Simulation summary

Cs2AlF5 (space group P-6m2) | r2SCAN | ρ 3.85 g/cm^3 | energy above the convex hull of competing phases 57 meV per atom | cohesive energy (E_coh) 4.62 eV per atom
K6Po2Te (space group I4/mmm), no spin | r2SCAN+rVV10 | ρ 3.09 g/cm^3 | cohesive energy (E_coh) 2.55 eV per atom
tetragonal Mn3RhAl4 (space group P4/mmm) | r2SCAN | ρ 5.71 g/cm^3 | energy above the convex hull of competing phases 56 meV per atom | cohesive energy (E_coh) 4.17 eV per atom | DOS at the Fermi level 0.32 per eV per atom
cubic Li11Sn4 (space group Pm-3m) | r2SCAN | ρ 3.24 g/cm^3 | cohesive energy (E_coh) 2.38 eV per atom | DOS at the Fermi level 0.41 per eV per atom
tetragonal CuPd2VS4 (space group P-42m) | r2SCAN | ρ 4.38 g/cm^3 | energy above the convex hull of competing phases 114 meV per atom | cohesive energy (E_coh) 4.16 eV per atom | DOS at the Fermi level 0.93 per eV per atom
tetragonal BaZrN2 (space group P4/nmm) | r2SCAN | ρ 5.83 g/cm^3 | energy above the convex hull of competing phases -136 meV per atom
monoclinic Ga2GeO5 (space group Cc) | r2SCAN+U+rVV10 | ρ 6.26 g/cm^3; vs measured: Ga2GeO5 (Pnnm): density = 4.98 g/cm³
hexagonal Nb3BeB5 (space group P-62m) | PBE | ρ 6.62 g/cm^3 | energy above the convex hull of competing phases -28 meV per atom | cohesive energy (E_coh) 6.95 eV per atom | DOS at the Fermi level 0.24 per eV per atom
tetragonal Sr2MnO3Cl (space group P4/nmm) | r2SCAN | ρ 4.74 g/cm^3 | energy above the convex hull of competing phases 8 meV per atom | cohesive energy (E_coh) 5.12 eV per atom | DOS at the Fermi level 0.14 per eV per atom
orthorhombic K2PtS2 (space group Immm) | PBE | ρ 4.49 g/cm^3 | energy above the convex hull of competing phases -90 meV per atom | cohesive energy (E_coh) 3.63 eV per atom
cubic LiMg2MnH6 (space group Fm-3m) | r2SCAN | ρ 2.65 g/cm^3 | energy above the convex hull of competing phases 44 meV per atom | cohesive energy (E_coh) 2.48 eV per atom
Mg6Ti8Nb4N17 (space group I41/a) | r2SCAN | ρ 5.33 g/cm^3 | energy above the convex hull of competing phases 81 meV per atom | cohesive energy (E_coh) 5.93 eV per atom | DOS at the Fermi level 0.28 per eV per atom
ZnCrO4 (space group Cmcm) | r2SCAN+U | ρ 4.21 g/cm^3
AgF2 (space group Cmce) | r2SCAN | ρ 5.79 g/cm^3 | energy above the convex hull of competing phases -91 meV per atom | cohesive energy (E_coh) 2.87 eV per atom; vs measured: AgF2 (Pbca): density = 5.942 g/cm³ (293 K)
tetragonal Cs2PbCuF6 (space group I4/mmm) | r2SCAN | ρ 5.89 g/cm^3 | cohesive energy (E_coh) 3.86 eV per atom
tetragonal Gd2ScCu (space group I4/mmm) | PBE | ρ 7.12 g/cm^3 | energy above the convex hull of competing phases 249 meV per atom | cohesive energy (E_coh) 3.65 eV per atom | DOS at the Fermi level 0.86 per eV per atom
cubic TlAg3O4 (space group Fm-3m) | r2SCAN | ρ 7.86 g/cm^3 | energy above the convex hull of competing phases 112 meV per atom | cohesive energy (E_coh) 3.00 eV per atom | DOS at the Fermi level 0.33 per eV per atom
BaSeS (space group P213) | r2SCAN | ρ 3.89 g/cm^3 | energy above the convex hull of competing phases 125 meV per atom | cohesive energy (E_coh) 4.03 eV per atom
Ca5NiZn2 (space group Fmmm) | r2SCAN | ρ 2.91 g/cm^3 | energy above the convex hull of competing phases 12 meV per atom | cohesive energy (E_coh) 2.39 eV per atom | DOS at the Fermi level 0.80 per eV per atom
cubic ZrCd3 (space group Pm-3m) | r2SCAN | ρ 8.43 g/cm^3 | cohesive energy (E_coh) 2.36 eV per atom | DOS at the Fermi level 0.77 per eV per atom
trigonal Eu2C6HS (space group P3m1) | r2SCAN | ρ 5.21 g/cm^3 | energy above the convex hull of competing phases 28 meV per atom | cohesive energy (E_coh) 6.14 eV per atom | DOS at the Fermi level 0.18 per eV per atom
LaB9 (space group P-3m1) | r2SCAN | ρ 3.65 g/cm^3 | energy above the convex hull of competing phases 23 meV per atom | cohesive energy (E_coh) 6.38 eV per atom | DOS at the Fermi level 0.06 per eV per atom
Zr2TiNi9 (space group R-3m) | PBEsol | ρ 8.62 g/cm^3 | DOS at the Fermi level 0.34 per eV per atom
B2 LuIr (space group Pm-3m) | PBE | ρ 16.08 g/cm^3 | cohesive energy (E_coh) 6.64 eV per atom | DOS at the Fermi level 0.36 per eV per atom